Computed values

formula; symmetry; method; formation energy from the elements [eV atom⁻¹]
ZrHfCu intermetallic; #129; r²SCAN; -0.15